Calculated properties

spin-polarised G0W0 from r²SCAN (with r²SCAN+U's spin-orbit coupling added) predicts that SnVO4 (#65) (start: r²SCAN) has a G0W0 quasiparticle band gap including spin-orbit coupling (r2SCAN starting point) of 1.43 eV, a splitting between majority- and minority-spin CBMs in r²SCAN-based G0W0 with spin-orbit interaction of 0.70 eV and a position of the lowest empty d state relative to the CBM from r²SCAN-based G₀W₀ with spin-orbit coupling of 0.00 eV.